Simulation summary

Crystal & Symmetry & Case & Functional & Remark & Result \\
\hline
theta-tantalum mononitride & P-6m2 & molybdenum substitutional on tantalum & PBEsol & not checked against measurements & lowest principal elastic dipole moment (positive sign: defect expands the lattice) -5.2 eV; intermediate eigenvalue of the elastic dipole tensor (positive for lattice expansion) -3.3 eV; largest principal value of the elastic dipole tensor (positive for lattice expansion) -3.3 eV \\
alpha-aluminium oxide & R-3c & bromine at an interstitial site, minimum-energy geometry along the jump path & HSE06 & not checked against measurements & P_min (q = -1, E_F at VBM), lowest principal value of the elastic dipole tensor P_ij (P > 0 for expansion) 27.7 eV; intermediate principal double-force moment of the defect (elastic dipole, positive = expansive), charge -1, Fermi level at the top of the valence band 45.4 eV; P_max(q = -1, E_F = E_VBM), largest eigenvalue of the elastic dipole tensor (positive = expansion) 61.2 eV \\
monoclinic zirconium oxide & P2_1/c & germanium–oxygen complex (Ge_Zr–O_i), lowest-energy configuration for each charge state & DD-r²SCAN & the supercell may bias an open shell's anisotropy; not checked against measurements & P_min (q = +1, E_F at VBM), lowest principal value of the elastic dipole tensor P_ij (P > 0 for expansion) -6.6 eV; intermediate principal double-force moment of the defect (elastic dipole, positive = expansive), charge +1, Fermi level at the top of the valence band 1.6 eV; P_max(q = +1, E_F = E_VBM), largest eigenvalue of the elastic dipole tensor (positive = expansion) 11.2 eV \\
beta-Ga2O3 & C2/m & N on O's site next to a vacancy of O, in its lowest form at each charge & r2SCAN & the supercell may bias an open shell's anisotropy; not checked against measurements & P_min (q = +2, E_F at VBM), lowest principal value of the elastic dipole tensor P_ij (P > 0 for expansion) 5.0 eV; intermediate principal double-force moment of the defect (elastic dipole, positive = expansive), charge +2, Fermi level at the top of the valence band 8.0 eV; P_max(q = +2, E_F = E_VBM), largest eigenvalue of the elastic dipole tensor (positive = expansion) 9.4 eV \\
polar orthorhombic hafnium dioxide & Pca2_1 & titanium–oxygen complex (Ti_Hf–O_i), lowest-energy configuration for each charge state & HSE06 & not checked against measurements & P_min (q = +2, E_F at VBM), lowest principal value of the elastic dipole tensor P_ij (P > 0 for expansion) -4.2 eV; intermediate principal double-force moment of the defect (elastic dipole, positive = expansive), charge +2, Fermi level at the top of the valence band 0.5 eV; P_max(q = +2, E_F = E_VBM), largest eigenvalue of the elastic dipole tensor (positive = expansion) 15.3 eV \\
germanium-I & - & substitutional oxygen, lowest-energy configuration for each charge state & r2SCAN & - & P_min (q = -2, E_F at VBM), lowest principal value of the elastic dipole tensor P_ij (P > 0 for expansion) -13.2 eV; intermediate principal double-force moment of the defect (elastic dipole, positive = expansive), charge -2, Fermi level at the top of the valence band 0.4 eV; P_max(q = -2, E_F = E_VBM), largest eigenvalue of the elastic dipole tensor (positive = expansion) 2.3 eV \\
diamond cubic elemental silicon & Fd-3m & aluminum–iron complex (Al_Si–Fe_i), lowest-energy configuration for each charge state & DD-r²SCAN & - & P_min (q = +1, E_F at VBM), lowest principal value of the elastic dipole tensor P_ij (P > 0 for expansion) 4.4 eV; intermediate principal double-force moment of the defect (elastic dipole, positive = expansive), charge +1, Fermi level at the top of the valence band 6.0 eV; P_max(q = +1, E_F = E_VBM), largest eigenvalue of the elastic dipole tensor (positive = expansion) 8.5 eV \\
4H-carborundum & P6_3mc & nitrogen at an interstitial site, minimum-energy geometry along the jump path & PBEsol & a rival form or path lies close; not checked against measurements & P_min (q = -1, E_F at VBM), lowest principal value of the elastic dipole tensor P_ij (P > 0 for expansion) 5.5 eV; intermediate principal double-force moment of the defect (elastic dipole, positive = expansive), charge -1, Fermi level at the top of the valence band 6.4 eV; P_max(q = -1, E_F = E_VBM), largest eigenvalue of the elastic dipole tensor (positive = expansion) 31.2 eV \\
orthorhombic nickel monosilicide & Pnma & nitrogen at an interstitial site, minimum-energy geometry along the jump path & PBEsol & a rival form or path lies close; not checked against measurements & lowest principal elastic dipole moment (positive sign: defect expands the lattice) 7.7 eV; intermediate eigenvalue of the elastic dipole tensor (positive for lattice expansion) 8.7 eV; largest principal value of the elastic dipole tensor (positive for lattice expansion) 15.0 eV \\
α-quartz SiO2 & P3221 & F on O's site next to a vacancy of O, in its lowest form at each charge & DD-r²SCAN & the supercell may bias an open shell's anisotropy; not checked against measurements & algebraically smallest eigenvalue of P_ij, the elastic dipole tensor, in the 0 charge state (positive if the crystal expands) -7.5 eV; P_2 (q = 0), elastic dipole tensor eigenvalue with P_1 ≤ P_2 ≤ P_3 (positive for expansion) -0.1 eV; elastic dipole tensor, max. principal value (q = 0, > 0 for expansion) 7.5 eV \\
hexagonal close-packed ruthenium metal & - & substitutional tantalum & r2SCAN & the same calculation in PBEsol missed its lab check & lowest principal elastic dipole moment (positive sign: defect expands the lattice) 7.9 eV; intermediate eigenvalue of the elastic dipole tensor (positive for lattice expansion) 7.9 eV; largest principal value of the elastic dipole tensor (positive for lattice expansion) 10.5 eV \\
wurtzite GaN & P63mc & Pt on Ga's site, in its lowest form at each charge & DD-r²SCAN & not checked against measurements & P_min (q = +1, E_F at VBM), lowest principal value of the elastic dipole tensor P_ij (P > 0 for expansion) 0.7 eV; intermediate principal double-force moment of the defect (elastic dipole, positive = expansive), charge +1, Fermi level at the top of the valence band 9.2 eV; P_max(q = +1, E_F = E_VBM), largest eigenvalue of the elastic dipole tensor (positive = expansion) 11.5 eV \\
bixbyite In2O3 & Ia-3 & Rh on In's site, in its lowest form at each charge & DD-r²SCAN & the supercell may bias an open shell's anisotropy; not checked against measurements & P_min (q = +1, E_F at VBM), lowest principal value of the elastic dipole tensor P_ij (P > 0 for expansion) -8.6 eV; intermediate principal double-force moment of the defect (elastic dipole, positive = expansive), charge +1, Fermi level at the top of the valence band -7.4 eV; P_max(q = +1, E_F = E_VBM), largest eigenvalue of the elastic dipole tensor (positive = expansion) -6.2 eV \\
cubic boron nitride & - & nitrogen-on-boron antisite, lowest-energy configuration for each charge state & DD-r²SCAN & not checked against measurements & algebraically smallest eigenvalue of P_ij, the elastic dipole tensor, in the 0 charge state (positive if the crystal expands) -5.7 eV; P_2 (q = 0), elastic dipole tensor eigenvalue with P_1 ≤ P_2 ≤ P_3 (positive for expansion) -5.7 eV; elastic dipole tensor, max. principal value (q = 0, > 0 for expansion) 25.2 eV \\
hexagonal germanium oxide & - & hafnium substitutional on germanium, lowest-energy configuration for each charge state & r2SCAN & not checked against measurements & algebraically smallest eigenvalue of P_ij, the elastic dipole tensor, in the 0 charge state (positive if the crystal expands) 1.8 eV; P_2 (q = 0), elastic dipole tensor eigenvalue with P_1 ≤ P_2 ≤ P_3 (positive for expansion) 4.1 eV; elastic dipole tensor, max. principal value (q = 0, > 0 for expansion) 6.9 eV \\
rock-salt magnesia & - & fluorine–vacancy complex (F_O–v_Mg), lowest-energy configuration for each charge state & HSE06 & the supercell may bias an open shell's anisotropy; not checked against measurements & P_min (q = +1, E_F at VBM), lowest principal value of the elastic dipole tensor P_ij (P > 0 for expansion) 1.4 eV; intermediate principal double-force moment of the defect (elastic dipole, positive = expansive), charge +1, Fermi level at the top of the valence band 3.4 eV; P_max(q = +1, E_F = E_VBM), largest eigenvalue of the elastic dipole tensor (positive = expansion) 3.5 eV \\
cubic yttrium(III) oxide & - & germanium substitutional on yttrium, lowest-energy configuration for each charge state & HSE06 & not checked against measurements & P_min (q = -1, E_F at VBM), lowest principal value of the elastic dipole tensor P_ij (P > 0 for expansion) 3.1 eV; intermediate principal double-force moment of the defect (elastic dipole, positive = expansive), charge -1, Fermi level at the top of the valence band 5.5 eV; P_max(q = -1, E_F = E_VBM), largest eigenvalue of the elastic dipole tensor (positive = expansion) 7.7 eV \\
HfZrO4 & Pc & Y on Hf's site, an ordered alloy, in its lowest form at each charge & r2SCAN & not checked against measurements & P_min (q = -1, E_F at VBM), lowest principal value of the elastic dipole tensor P_ij (P > 0 for expansion) 7.0 eV; intermediate principal double-force moment of the defect (elastic dipole, positive = expansive), charge -1, Fermi level at the top of the valence band 10.2 eV; P_max(q = -1, E_F = E_VBM), largest eigenvalue of the elastic dipole tensor (positive = expansion) 13.3 eV \\
zinc-blende SiGe & F-43m & B on Ge's site next to P on Ge's site, an ordered alloy, in its lowest form at each charge & HSE06 & not checked against measurements & algebraically smallest eigenvalue of P_ij, the elastic dipole tensor, in the 0 charge state (positive if the crystal expands) -15.2 eV; P_2 (q = 0), elastic dipole tensor eigenvalue with P_1 ≤ P_2 ≤ P_3 (positive for expansion) -15.0 eV; elastic dipole tensor, max. principal value (q = 0, > 0 for expansion) -14.6 eV \\
wurtzite AlN & P63mc & interstitial Sn, in the lowest form on its migration path & r2SCAN & depends on the cell's size; a rival form or path lies close; not checked against measurements & algebraically smallest eigenvalue of P_ij, the elastic dipole tensor, in the 0 charge state (positive if the crystal expands) 31.8 eV; P_2 (q = 0), elastic dipole tensor eigenvalue with P_1 ≤ P_2 ≤ P_3 (positive for expansion) 37.6 eV; elastic dipole tensor, max. principal value (q = 0, > 0 for expansion) 42.5 eV \\
wurtzite ZnO & P63mc & Bi on Zn's site, in its lowest form at each charge & r2SCAN & not checked against measurements & P_min (q = +1, E_F at VBM), lowest principal value of the elastic dipole tensor P_ij (P > 0 for expansion) 13.7 eV; intermediate principal double-force moment of the defect (elastic dipole, positive = expansive), charge +1, Fermi level at the top of the valence band 14.6 eV; P_max(q = +1, E_F = E_VBM), largest eigenvalue of the elastic dipole tensor (positive = expansion) 14.6 eV \\
β-trisilicon tetranitride & P6_3/m & carbon–vacancy complex (C_N–v_N), lowest-energy configuration for each charge state & DD-r²SCAN & the supercell may bias an open shell's anisotropy; not checked against measurements & P_min (q = -1, E_F at VBM), lowest principal value of the elastic dipole tensor P_ij (P > 0 for expansion) -9.2 eV; intermediate principal double-force moment of the defect (elastic dipole, positive = expansive), charge -1, Fermi level at the top of the valence band 3.9 eV; P_max(q = -1, E_F = E_VBM), largest eigenvalue of the elastic dipole tensor (positive = expansion) 10.1 eV \\
Si2N2O & Cmc21 & C on N's site, in its lowest form at each charge & r2SCAN & the supercell may bias an open shell's anisotropy; not checked against measurements & algebraically smallest eigenvalue of P_ij, the elastic dipole tensor, in the 0 charge state (positive if the crystal expands) 2.1 eV; P_2 (q = 0), elastic dipole tensor eigenvalue with P_1 ≤ P_2 ≤ P_3 (positive for expansion) 4.4 eV; elastic dipole tensor, max. principal value (q = 0, > 0 for expansion) 6.4 eV \\
zinc-blende GaP & F-43m & N on P's site next to interstitial H, in its lowest form at each charge & HSE06 & not checked against measurements & P_min (q = -1, E_F at VBM), lowest principal value of the elastic dipole tensor P_ij (P > 0 for expansion) -11.6 eV; intermediate principal double-force moment of the defect (elastic dipole, positive = expansive), charge -1, Fermi level at the top of the valence band -10.3 eV; P_max(q = -1, E_F = E_VBM), largest eigenvalue of the elastic dipole tensor (positive = expansion) -9.8 eV \\